{"formula": "tetragonal ordered LiBr0.5Cl0.5", "sg": "P4/mmm", "xc": "PET-OMat-S+D3(BJ) (machine-learned potential)", "ΔE_mix vs. Fm-3m LiCl and Fm-3m LiBr [meV/atom]": 15.75}